Simulation summary

Compound  Space group  System  Theory  Remark  Result
CaSnS2  P4/mmm  -  r2SCAN meta-GGA  -  lowest zone-centre optic mode frequency (negative when imaginary) -64.27 cm⁻¹
layered double perovskite Cs4CdBi2Cl12  -  -  MS0  -  atomic volume 33.7 A^3/atom
Ti3NbRu2  P4/mmm, tetragonal  in the Ti3NbCo2 lattice  HSE06 hybrid DFT  -  C33 355.9 GPa; C44 117.5 GPa; polycrystalline Poisson's ratio ν (Hill average) 0.305; longitudinal wave velocity of the polycrystalline aggregate 6.898 km s⁻¹; shear sound speed (polycrystalline) 3.652 km s⁻¹; Debye temperature (elastic) 500.9 K
Pt3Ag7  Amm2, orthorhombic  -  MACE-MPA-0 (machine-learned potential)  -  arithmetic mean of the Voigt and Reuss shear moduli 37.54 GPa; E_VRH 101.4 GPa; polycrystalline Poisson's ratio ν (Hill average) 0.350; longitudinal wave velocity of the polycrystalline aggregate 3.536 km s⁻¹; shear sound speed (polycrystalline) 1.698 km s⁻¹; Debye temperature (elastic) 220.7 K
Hf2BAs  Cmcm, orthorhombic  -  DFT (PBEsol)  without LO-TO splitting  highest optical phonon frequency at Γ 497 cm⁻¹
Zn2SbMn3O8  R-3m, rhombohedral  -  HSE06 hybrid DFT  not the ground state  calculated bandgap energy 0.00 eV
MgZn5Se2Te4  P3m1  -2.4% biaxial strain in the (0001) plane  PET-OMat-S (machine-learned potential)  -  total energy per atom referenced to zero strain 9.355 meV per atom; half-trace of the in-plane stress tensor (compression negative) -2.294 GPa
Co2NiGa  P4/mmm, tetragonal  -  SCAN  -  density of states within about 0.2 eV of the Fermi energy 0.505 states/eV per atom; average electron speed at the Fermi level 2.590 10⁵ m/s; spin polarization near the Fermi level -51.95 %; highest spin moment of any atom 1.670 μB
Zr4Cu3  I4/mmm  on the lattice of Ti4Cu3  r2SCAN meta-GGA  -  density of states within about 0.2 eV of the Fermi energy 0.503 states/eV per atom
NbWS2Se2  P-3m1  -  rVV10  -  heat of formation -0.82 eV atom⁻¹
InGaNSb  Pmmm, orthorhombic  -  vdW-DF3-opt2  -  calculated bandgap energy 0.00 eV
Ti3AuIn2  P4/mmm, tetragonal  -  SOGGA  -  lowest zone-centre optic mode frequency (negative when imaginary) 72.64 cm⁻¹
Sc4PtCo2Ga  R-3m, rhombohedral  -  DFT-LDA  doubtful: it includes the strain energy of another functional's geometry  heat of formation -0.63 eV atom⁻¹
InAlAs2  P3m1  -  GFN1-xTB (tight binding)  -  atomic volume 24.2 A^3/atom
ordered Cd0.6Hg0.4S0.2Se0.8  R3m, rhombohedral  -  TASK  -  calculated lowest direct bandgap 0.650 eV
Ag2HfWO6  Fm-3m, cubic  -  mBJ  doubtful  CBM effective mass 0.61 m_e